DFT results

r2SCAN-D4//ωB97X-D3(BJ) gives gas-phase negative ion formation via e⁻ + SiHCl2I → SiHClI + Cl⁻ (remark: not checked against measurements) a 0 K thermochemical threshold energy of 0.90 eV.